bare, unpassivated amorphous Al2O3, surface Al atom (bonded to 3 O, and to Cl of the adsorbate; 0.1 Å below the adsorbate-free surface's top heavy atom) beside reacted SiMe3Cl (split into C3H9Si (on O) and Cl (on Al)), 0.90 nm⁻² coverage; HSE06 ΔSCF on r2SCAN+rVV10 geometries (remark: its lab check passed, but had no case like this; one small patch, and a learned potential made the glass; other products may be lower); EB(Al 2p3/2) − EB(substrate Al 2p3/2): 0.03 eV
AlN(10-10) slab with each top Al terminated by a single NH2 and each top N by a single H, Al atom (bonded to 3 C, and to N of the surface) of intact adsorbed AlMe3, 1.08 nm⁻² coverage; HSE06 ΔSCF on r2SCAN+rVV10 geometries (remark: not checked against measurements); Al 2p3/2 BE shift from Al bound to 3 C in gas-phase TMA: -3.13 eV